Calculated properties

formula & system & functional & remark & result \\
\hline
clean RuAl(110) surface & ordered monolayer of the alkyne C10H18 (R-C≡CH → RCC* + ½ H2, R = octyl), 5.32 molecules per nm², 2 per cell & r2SCAN+rVV10 on rev-vdW-DF2 geometries & this kind of calculation missed its lab check; r2SCAN+rVV10's magnetism here may be an artefact; such changes were mostly too negative & coating-induced work function change -1.36 eV \\
non-crystalline HfO2 layer over a non-crystalline InGaZnO4 underlayer & O atom (bonded to 1 Ga at 1.84 Å and 2 In at 2.12 to 2.17 Å; 5.5 Å from the defect's centre; 3.4 Å into the amorphous InGaZnO4 from the other interface) at an O vacancy (charge 0; 6.5 Å into the amorphous InGaZnO4 from the interface) in a stack & PBEsol ΔSCF on HSE06 geometries & atoms' shifts narrowly missed their lab check; one small model of the interface & O 1s core-level shift (CLS) referenced to the same atom in the defect-free cell -0.08 eV; initial-state contribution to the O 1s core-level shift relative to the same atom without the defect -0.05 eV; final-state contribution to the O 1s core-level shift relative to the same atom without the defect -0.03 eV \\
paired Gd_Hf and V_O at the 180° DW on (100) in o-HfO2 (Pca2_1) & with the tetragonal pattern reversed and the polar layers in register, charge +1, defect at (0, 0, 0) and (0.25, -0.25, 0.25) of the non-polar parent's cell, 3-fold O site, one defect per 51 Å² of wall & HSE06 on r2SCAN+rVV10 geometries & not checked against measurements; uncorrected for its images' field, which can attract the wall & absolute difference in defect energy between the two domains 0.016 eV \\
amorphous gallium zinc oxide with an atomic Ga:Zn ratio of 5:1 & O atom (neighbours Ga at 1.82 Å (which has 4 O), Zn at 1.95 Å (4 O), Ga at 2.01 Å (4 O); 2.88 Å from the defect) at an O vacancy (charge 0; the missing O was bonded to 3 Ga; nearest metals Ga at 1.5 Å, Ga at 1.5 Å, Ga at 2.0 Å, Ga at 3.2 Å and Zn at 3.3 Å), 1 eV broadening, energy scale calibrated to ZnO's measured peak & r2SCAN with a full core hole & not checked against measurements; a learned potential made the glass & O K-edge XAS peak cross-section (1st of 2 peaks) 1.28 Mb; absolute height of the 2nd of 2 peaks in the oxygen K-edge absorption spectrum 0.66 Mb \\
HCOOH adsorbed on Ir(111) precovered with 2.5 Me-amd per nm² & 1.61 nm² cell, Me-amd: N,N'-dimethylacetamidinate & optB88-vdW//rev-vdW-DF2 & the same calculation in rev-vdW-DF2 missed its lab check on clean surfaces; the clean surface's cell may differ in width; it binds differently on the clean surface & adsorption energy relative to that on the clean surface (positive = destabilized) -0.21 eV \\
GaAs (F-43m) with a substitutional lead concentration of 1.4×10²¹ cm⁻³ (6.25% of the gallium sublattice) & periodic array of neutral dopants, at the undoped r2SCAN lattice, no spin-orbit coupling & DFT (r2SCAN) & not checked against measurements; its carriers are neither clearly free nor bound; the conduction band edge is ill-defined & energy shift upon doping of the lowest majority-spin level of the split conduction band minimum -0.319 eV; lowest majority-spin CBM sublevel spectral weight 65 %; ΔE on doping (2nd-lowest sublevel of the split CB edge, majority spin) 0.219 eV; share of spectral weight in the second-lowest sublevel of the split CBM, majority spin 34 % \\
Co(CO)4 adsorbed on the CO-precovered (4.4 nm⁻²), Al/Co-terminated CoAl(110) surface & 0.91 nm² cell & r2SCAN+rVV10//rev-vdW-DF2 & the same calculation in rev-vdW-DF2 missed its lab check on clean surfaces; an adsorbed state may be short-lived; it may split as it lands; the slab's lower magnetic state isn't used & E_ads (negative if bound) -3.85 eV; adsorption energy relative to that on the clean surface (positive = destabilized) 0.22 eV \\
clean monoclinic ZrO2(-111) surface & Ta atom (bonded to 5 N, and to O of the surface) of intact adsorbed Ta(NMe2)5, coverage 0.75 per nm² & r2SCAN+rVV10 & partly dissociated, with a bond stretched by over 18% & minimum bond distance r_min(Ta–N) 2.01 Å; longest Ta–N bond length 2.45 Å; distance from adsorbate Ta to the bonded surface O atom 1.98 Å; height above the topmost non-hydrogen atom of the adsorbate-free surface 2.0 Å \\